First-principles data

Q: What does RPBE//r2SCAN+rVV10 give for the reaction 1/2 S2(g) → S(surface) on tungsten (110) surface, bare before adsorption, with 3.5 × 10¹⁴ S atoms/cm² adsorbed (periodic surface cell, 0.85 nm² in area) (remark: r2SCAN+rVV10 missed its lab check)?
A: The mean ΔE_rxn from zero up to this coverage is -3.45 eV and the incremental reaction energy, averaged from 1.2 per nm² up to this coverage is -3.50 eV.

Q: What does r2SCAN give for Ar at the (10-11)[1-210] symmetric tilt grain boundary in hcp Ru (one solute atom per 0.66 nm²) (remark: not checked against measurements)?
A: The E_seg^FS (substitutional site in bulk Ru → most stable site on either fracture surface, negative = bound) is -9.07 eV.

Q: What does LAK on r2SCAN geometries give for B-doped Si3Ge (P-4m2, 0.521% of Si sites substituted, 1.9×10²⁰ cm⁻³) (ordered alloy, neutral dopants repeated periodically, site with 4 Si neighbors, r2SCAN lattice constants of the undoped host, site symmetry -42m, SOC neglected) (remark: the same calculation in HSE06 missed its lab check; another form is close in energy, and other methods may prefer it)?
A: The hole optical effective mass is 0.329 m₀ and the bare plasma frequency ω_p is 0.889 eV.

Q: What does r2SCAN give for a hydroxyl's O at interstitial H (charge +1) in amorphous indium gallium zinc oxide with an atomic ratio of In:Ga:Zn = 5:1:6 (remark: such values missed their lab check; a learned potential made the glass; some sites aren't minima in HSE06; some sites include a lasting rearrangement of the glass)?
A: The average magnitude of C_Q = e²qQ/h for ¹⁷O across 30 sites is 5.32 MHz, the ¹⁷O C_Q magnitude (min of 30 sites) is 3.24 MHz, the maximum absolute nuclear quadrupole coupling constant C_Q of oxygen-17 among 30 sites is 7.04 MHz, the variability (1 SD) in the magnitude of the ¹⁷O QCC (C_Q) across 30 sites is 1.14 MHz, the ¹⁷O C_Q magnitude (mean of the 11 sites with 2 In and 1 Zn neighbors) is 5.26 MHz and the size of the quadrupole coupling C_Q of ¹⁷O, mean over the 7 sites where it's bonded to 3 In is 5.58 MHz.

Q: What does DD-PBE0 on HSE06 geometries give for the S-C pair (S_C–C_i) in 4H-SiC (4H polytype, charge +1, spin 1/2, on the hexagonal site of C, about C1 symmetry, nucleus: C with 1 C at 1.42 Å and 2 Si at 1.73 to 1.97 Å, part of the defect and with the most spin)?
A: The isotropic ¹³C hyperfine coupling constant is 33.6 MHz, the ¹³C anisotropic hyperfine parameter b (A∥ = a + 2b) is 46.5 MHz and the local spin population from Voronoi analysis is 0.506 electrons.

Q: What does r2SCAN+rVV10 on rev-vdW-DF2 geometries give for an ordered monolayer of the sulfonic acid C8H18O3S (R-SO3H → RSO3* + H*, R = octyl, H* on a surface anion) on bare (10-10)-oriented AlN surface (coverage 3.24 molecules nm⁻², 1 per surface cell) (remark: this kind of calculation missed its lab check; such changes were mostly too negative)?
A: The ΔWF upon coating (vacuum-level offset, band bending not included) is -0.71 eV.

Q: What does HSE06-D3(BJ)//r2SCAN+rVV10 with a CCSD(T) cluster correction give for the etch step (*O)SiF3 + HF(g) + NH3(g) → *OH + NH3(g) + SiF4(g) (HF breaking the last Si-O back bond, with NH3 as the proton's relay; once the site has reacted with 2 HF) on amorphous SiO2 with 4.1 F per nm² (at the Si that starts bonded to F at 1.56, F at 1.57, F at 1.57 and O at 1.60 Å, whose 1.60 Å bond breaks, 1.45 nm² cell) (remark: r2SCAN+rVV10 missed its lab check on barriers; a barrierless path may exist; a higher saddle may lie on the way; one patch of a glass that a learned potential made; one site of one small amorphous model; the saddle covers only a later part of the step; the surface is metastable, as it has a lower form)?
A: The transition-state energy minus the sum of the isolated reactant energies is -0.51 eV.

Q: What does one-shot HSE06 on r2SCAN+rVV10 orbitals and geometries give for a free-standing (001) film of 10 cation layers cut from rutile (P42/mnm) GeO2 (2×2 cell, with 8 H2O taken up on each face per 78 Å² cell) (remark: not checked against measurements)?
A: The 0 K formation energy E_f relative to bulk rutile (P42/mnm) and H2O(g) is -48.9 meV per cation.

Q: What does PBEsol on r2SCAN geometries give for Y migration by the vacancy mechanism in TiSi in Pnma (on Ti's site, paired with a vacancy of Ti, axes b < c < a) (remark: not checked against measurements)?
A: The E_b(solute–vacancy), with E_b > 0 for attraction is 0.09 eV.

Task: estimate the one-shot HSE06 on r2SCAN+rVV10 orbitals and geometries result for a free-standing (001) slab of monoclinic (P21/c) ZrO2 with 6 cation layers (bare 2×1 supercell of 54 Å² with 1 Y substituting for Zr and 1 interstitial H, dopants in cation layer 2 from the surface) (remark: the same calculation in r2SCAN+rVV10 missed its lab check).
Answer: E_seg(Y) relative to the slab's central layers (negative means segregation is preferred) -0.736 eV per Y

Task: estimate the PBEsol on HSE06 geometries result for Ga on Al's site next to interstitial Cu in α-Al2O3 in R-3c (charge +3, spin 1, about C1 symmetry, nucleus: Al with 6 O at 1.80 to 1.99 Å and 1 Cu at 2.28 Å, 2.28 Å from the atom with the most spin) (remark: the isotropic part lacks core polarization).
Answer: isotropic component of the aluminum-27 hyperfine interaction -4.76 MHz and axial part b of the aluminum-27 hyperfine interaction (A∥ = A_iso + 2b) 0.64 MHz

Q: What does r2SCAN+rVV10 give for the reaction O(surface) + 2 HBr(g) → 2 Br(surface) + H2O(g) on clean hexagonal La2O3(0001) surface after substitution of 0.8 O nm⁻² by 2 Br each (periodic surface cell, 1.20 nm² in area) (remark: not checked against measurements)?
A: The mean ΔE_rxn from zero up to this coverage is -2.85 eV.

Q: What does DD-PBE0 give for N on O's site in amorphous Ga-Zn oxide (Ga:Zn = 2:1) (remark: a learned potential made the glass; not checked against measurements, and a related check on crystals missed; a single hole may be bound too weakly)?
A: The spread (1σ) of the +1/0 defect transition level over sites is 0.29 eV, the spread (1σ) of the 0/-1 defect transition level over sites is 0.39 eV, the site-to-site standard deviation of the charge transition level ε(+1/0) relative to the VBM is 0.29 eV and the site-to-site standard deviation of the charge transition level ε(0/-1) relative to the VBM is 0.48 eV.

Task: estimate the PBEsol on r2SCAN geometries result for Si hopping between interstitial positions in TaN in P-62m, #189 (remark: not checked against measurements; a lower path may be missing).
Answer: E_m along [001] 3.11 eV, upper bound on the migration barrier for three-dimensional diffusion 3.44 eV and direct interstitial hopping barrier (no intermediate substitutional configuration) 0.83 eV

Task: estimate the r2SCAN+rVV10//rev-vdW-DF2 result for *CH3CH(CH3)OH → *CH3C(CH3)OH + *H on Mo(110) predosed with fluorine to 10.7 atoms nm⁻² (slab area 1.12 × 10⁻¹⁴ cm² per cell) (remark: the same calculation in rev-vdW-DF2 missed its lab check on clean surfaces' barriers; the layer has a lower arrangement that the search missed; the barrier may be too high, as the path starts above the reactants' lowest state; the barrier may be too low, as DFT didn't follow the whole path).
Answer: activation energy (E_a) relative to the adsorbed reactant state 1.61 eV

Task: estimate the r2SCAN+rVV10 result for BaTiO3 in the perovskite structure with 1 La and 1 Ga substituting for Ba and Ti, respectively, per 8 f.u. (single quasirandom supercell, fully relaxed at zero pressure, R3m phase, pseudocubic lattice parameters a ≤ b ≤ c) (remark: this method missed its lab check; the cell is polar, so this may be a frozen ferroelectric's response).
Answer: frequency of the soft mode polarized along a 84 1/cm, b-axis soft-mode frequency 84 1/cm, soft-mode frequency along the c axis 84 1/cm, soft-mode fraction of the ionic dielectric constant along a 0.12, soft-mode dielectric strength normalised to the sum over all polar phonons (E ∥ b) 0.12 and soft-mode share of the c-axis lattice permittivity 0.12

Task: estimate the LAK on r2SCAN geometries result for a Zn atom (bonded to 4 O at 1.88 to 2.13 Å) in amorphous In-Zn-O with In:Zn = 1:3 (quenched structure 5, no defects) (remark: such values missed their lab check; a learned potential made the glass).
Answer: ⁶⁷Zn quadrupolar coupling constant C_Q 26.0 MHz

Q: What does RPBE//rev-vdW-DF2 give for tmeda adsorbed on Co/Si-terminated CoSi2(110) (tmeda: tetramethylethylenediamine) (remark: the same calculation in rev-vdW-DF2 missed its lab check)?
A: The binding energy to the surface (negative if bound) is 0.12 eV and the formation energy referenced to gas-phase CH4, NH3 and H2 is 7.28 eV.

Task: estimate the optB86b-vdW on r2SCAN geometries result for Ge migration by the vacancy mechanism in NbC in Fm-3m (on Nb's site, paired with a vacancy of Nb) (remark: not checked against measurements; activation energies built on it missed their lab check).
Answer: activation energy for migration in three dimensions 4.27 eV and energy of the highest solute–vacancy exchange transition state above the lowest-energy solute–vacancy pair 1.30 eV

Q: What does r2SCAN give for a freestanding 3.11 nm (111) film of Ir in Fm-3m, #225 (14 atomic planes, ordered array of 7.8 F adatoms per nm² on the upper surface) (remark: not checked against measurements)?
A: The energy of adsorption per fluorine atom from 1/2 F2, negative when bound, neglecting zero-point vibrations is -2.47 eV.

Task: estimate the r2SCAN result for Cu_Mo substitutional defect at the coincidence-site interface of tetragonal-phase MoSi2(110) and N-terminated TiN(111) (most energetically favourable site, 1 impurity atom per 0.71 nm², cell matching 4:9, misorientation 0.1°, strain on TiN 0.9%/0.6%) (remark: an idealized interface, with no sites tried inside the TiN).
Answer: smallest Cu-N spacing around the Cu solute 1.99 Å, smallest Cu-Si spacing around the Cu solute 2.31 Å, smallest Cu-Mo spacing around the Cu solute 2.72 Å, smallest Cu-Ti spacing around the Cu solute 2.74 Å, Bader charge of solute Cu 0.13 e and Voronoi cell volume of the Cu solute 13.9 Å3

Q: What does HSE06-D3(BJ)//r2SCAN+rVV10 give for the etch step (*N)2Si(OH)2 + H2O(g) + H2O(g) → (*N)Si(OH)3 + *NH + H2O(g) (H2O breaking the Si-N back bond, with a second H2O as the proton's relay; once the site has reacted with 1 H2O) on amorphous Si3N4 slab bearing 4.3 NH2 and 4.3 NH per square nanometer of surface (at the Si atom initially bonded to two O (1.63, 1.66 Å) and two N (1.75, 1.79 Å), 1.75 Å bond cleaved, 1.16 nm² surface cell) (remark: not checked against measurements; one patch of a glass that a learned potential made; one site of one small amorphous model; the surface is metastable, as it has a lower form)?
A: The coadsorption energy E_coads of both reactant molecules (negative = bound) is -1.23 eV and the reaction energy from separated reactants to separated products at the most favorable site found is -1.15 eV.

Task: estimate the PBEsol on HSE06 geometries result for the Ti-Zr pair (Ti_Hf–Zr_Hf) in polar orthorhombic HfO2 in Pca21, #29 (charge +1, spin 1/2, about C1 symmetry, nucleus: Hf with 7 O at 2.09 to 2.23 Å, 2.14 Å from the atom with the most spin) (remark: hardly checked against measurements for such a metal; a lower, rearranged state exists; the electron may be partly the host's own; the isotropic part lacks core polarization).
Answer: ¹⁷⁷Hf isotropic hyperfine parameter a_iso -13.8 MHz and ¹⁷⁷Hf dipolar HFC A_dip (A∥ = A_iso + 2A_dip) -0.36 MHz

Q: What does RPBE//r2SCAN+rVV10 give for the etch step *OH + *OH → *O + H2O(g) (H2O forming from OH and a neighbouring OH; once the site has reacted with 2 HBr) on bixbyite-structured In2O3 (111) surface without adsorbates (simulation box with 1.78 nm² in-plane area) (remark: not checked against measurements; the initial surface may have a lower form; the product is barely a minimum)?
A: The backward activation energy E_a,b (adsorbed products as reference) is 0.04 eV.